{"compound": "amorphous HfO2 surface with an OH density of 6.7 nm⁻²", "system": "reaction Hf(NMe2)4 → HfC8H24N4(H)* (in which the surface's O-H bond parts, with what it took from the surface in brackets; Hf(NMe2)4 = tetrakis(dimethylamido)hafnium) at a full inhibitor layer of methoxytrimethylsilane (bound by SiMe3(OMe) + H* → SiC3H9* + CH4O; 2.5 per nm²), 1.19 nm² slab cell, gas phase at 10 Pa", "method": "transition-state theory on rev-vdW-DF2//r²SCAN+rVV10", "remark": "not checked against measurements; a product has no bond to the surface, and might desorb; an unconfirmed saddle; one patch of a glass that a learned potential made; the product can fall back, so it assumes a further step that takes 1 s; with estimated vibrations", "log10 of the net rate per site in s⁻¹, ignoring competing reactions (150 °C)": -16.1, "log10 of the net rate per site in s⁻¹, ignoring competing reactions (250 °C)": -17.0, "log10 of the net rate per site in s⁻¹, ignoring competing reactions (350 °C)": -17.6}
{"compound": "Pca2_1 ZrO2:(Al,Sc) with 3.12% Al and 3.12% Sc on the cation sublattice and 1.56% charge-compensating V_O on the O sublattice", "system": "zero external stress, single Zr30AlScO63 SQS cell, concerted ferroelectric switching via tetragonal geometry", "method": "r²SCAN+rVV10", "remark": "not checked against measurements", "switching barrier [meV per formula unit]": 40.3, "energy of the reversed state relative to the start, with the dopants left in place [meV per formula unit]": 32.3, "spontaneous polarization (half the charge switched along c) [μC/cm²]": 46.6}